* gaseous RuH2(PF3)3, name: dihydridotris(trifluorophosphine)ruthenium: ωB97M-V without VV10//ωB97X-D3(BJ) (remark: not checked against measurements) mean static electronic polarizability 16.3 Å³
* gaseous TiF2(OH)2, name: difluorodihydroxotitanium: ωB97M-V without VV10//ωB97X-D3(BJ) (remark: not checked against measurements) mean static electronic polarizability 6.41 Å³
* gaseous Bi(OMe), name: methoxobismuth: ωB97M-V without VV10//ωB97X-D3(BJ) (remark: not checked against measurements) mean static electronic polarizability 9.90 Å³
* gaseous SeMeBr, name: bromo(methyl)selenium: ωB97M-V without VV10//ωB97X-D3(BJ) (remark: not checked against measurements) mean static electronic polarizability 9.65 Å³
* gaseous SnCl2(NH2)2, name: diamidodichlorotin: ωB97M-V without VV10//ωB97X-D3(BJ) (remark: not checked against measurements) mean static electronic polarizability 12.5 Å³
* gaseous HfF4(NMe3), name: tetrafluoro(trimethylamine)hafnium: ωB97M-V without VV10//ωB97X-D3(BJ) (remark: not checked against measurements) mean static electronic polarizability 12.1 Å³
* gaseous ZnMe(NCO), name: (isocyanato)(methyl)zinc: ωB97M-V without VV10//ωB97X-D3(BJ) (remark: not checked against measurements) mean static electronic polarizability 8.63 Å³
* gaseous HfF2Cl, name: chlorodifluorohafnium: ωB97M-V without VV10//ωB97X-D3(BJ) (remark: not checked against measurements) mean static electronic polarizability 8.61 Å³
* gaseous CuCp(thf), name: (cyclopentadienyl)(tetrahydrofuran)copper: ωB97M-V without VV10//ωB97X-D3(BJ) (remark: not checked against measurements) mean static electronic polarizability 18.9 Å³
* gaseous SiMe2(SH), name: dimethyl(sulfanyl)silicon: ωB97M-V without VV10//ωB97X-D3(BJ) (remark: not checked against measurements) mean static electronic polarizability 12.0 Å³
* gaseous Zr(OEt), name: ethoxozirconium: ωB97M-V without VV10//ωB97X-D3(BJ) (remark: not checked against measurements) mean static electronic polarizability 21.9 Å³
* gaseous PH2(NCO), name: (isocyanato)phosphine: ωB97M-V without VV10//ωB97X-D3(BJ) (remark: not checked against measurements) mean static electronic polarizability 7.35 Å³
* gaseous TiF2Cl2, name: dichlorodifluorotitanium: ωB97M-V without VV10//ωB97X-D3(BJ) (remark: not checked against measurements) mean static electronic polarizability 9.36 Å³
* gaseous TaCl4(NSi2H6), name: tetrachloro(disilylamido)tantalum: ωB97M-V without VV10//ωB97X-D3(BJ) (remark: not checked against measurements) mean static electronic polarizability 23.5 Å³
* gaseous BMe2, name: dimethylboron: ωB97M-V without VV10//ωB97X-D3(BJ) (remark: not checked against measurements) mean static electronic polarizability 7.07 Å³
* gaseous In(NH2), name: amidoindium: ωB97M-V without VV10//ωB97X-D3(BJ) (remark: not checked against measurements) mean static electronic polarizability 8.62 Å³
* gaseous Si(NHtBu), name: (tert-butylamido)silicon: ωB97M-V without VV10//ωB97X-D3(BJ) (remark: not checked against measurements) mean static electronic polarizability 14.5 Å³
* gaseous SnH3(CF3), name: trihydrido(trifluoromethyl)tin: ωB97M-V without VV10//ωB97X-D3(BJ) (remark: not checked against measurements) mean static electronic polarizability 8.41 Å³
* gaseous AlCl3(C2H4), name: trichloro(ethylene)aluminium: ωB97M-V without VV10//ωB97X-D3(BJ) (remark: not checked against measurements) mean static electronic polarizability 13.3 Å³
* gaseous GaCl2(OH2), name: aquadichlorogallium: ωB97M-V without VV10//ωB97X-D3(BJ) (remark: not checked against measurements) mean static electronic polarizability 10.4 Å³
* gaseous AlH2Ph, name: dihydrido(phenyl)aluminium: ωB97M-V without VV10//ωB97X-D3(BJ) (remark: not checked against measurements) mean static electronic polarizability 14.8 Å³
* gaseous HfH2F, name: fluorodihydridohafnium: ωB97M-V without VV10//ωB97X-D3(BJ) (remark: not checked against measurements; a structure keeps a stray imaginary mode) mean static electronic polarizability 7.98 Å³
* gaseous In(allyl)Me, name: (allyl)(methyl)indium: ωB97M-V without VV10//ωB97X-D3(BJ) (remark: not checked against measurements) mean static electronic polarizability 15.9 Å³
* gaseous TaCl2(OEt), name: dichloro(ethoxo)tantalum: ωB97M-V without VV10//ωB97X-D3(BJ) (remark: not checked against measurements; spin-contaminated) mean static electronic polarizability 15.9 Å³